1. low-density amorphous InGaZnO4 (4.75 g/cm³), O atom (bonded to 1 In, 1 Ga and 2 Zn; 2.98 Å from the defect) at an O vacancy holding two H (charge 0; as two H on metals; the missing O was bonded to 1 Ga and 2 Zn; nearest metals Ga at 1.8 Å, Zn at 2.0 Å, Zn at 2.8 Å, In at 2.9 Å and Ga at 3.7 Å): r²SCAN (remark: not checked against measurements; a learned potential made the glass; with the core hole its sign may differ) initial-state contribution to the O 1s binding energy shift from the average over O atoms in the defect-free film 0.64 eV, initial-state contribution to the O 1s binding energy shift, referenced to the same atom with no defect present -0.11 eV